Formula	Space group	Case	Functional	Remark	Density of states within about 0.4 eV of the Fermi level [states/eV per atom]	Spin polarisation near the Fermi level [%]	Net spin moment of the cell [μB]	Largest spin moment on one atom [μB]
orthorhombic Co$_5$B$_2$Si	Fmmm, No. 69	neutral missing boron atom, 32-atom host supercell	hybrid DFT (HSE06)	doubtful: the cells may be in different spin or electronic states, so their differences needn't come from the stated change	0.183	15.84	28.3	1.715